| compound | case | method | remark | ΔE to the adsorbed final state, prior to desorption [eV] | E(adsorbed product, lowest form found) − E(reactant state) [eV] |
|---|---|---|---|---|---|
| Ru(0001) with 1.0 F/nm² on the terrace | etch step *RuF3 + *F → RuF4(g) (the Ru is an adatom, and takes F from the terrace), surface area of 1.01 nm² per cell | r2SCAN+rVV10 | not checked against measurements; a structure isn't fully relaxed | 0.50 | 0.38 |